{"formula": "Y2Cr2Si2C", "sg": "C2/m", "xc": "DFT-r2SCAN", "slope of ln(magnetic moment) vs. ln(volume)": 1.91, "B [GPa]": 105}